Computed values

compound & system & theory & remark & shortest Ta–Ta bond [angstrom] & longest Ta–Ta bond [angstrom] & r(Ta_surf–N_ads) [angstrom] \\
\hline
Ta(110) (clean surface) & surface Ta atom (bonded to 10 Ta, and to N of the adsorbate; 0.3 Å above the adsorbate-free surface's top heavy atom; one of 4 alike) beside the adsorbed product of the step Hf(NMe2)4 → Hf(NMe2)3* + NMe2*, areal coverage of 0.81 per square nanometer & r2SCAN+rVV10 & the product may have lower forms & 2.84 & 3.45 & 2.30 \\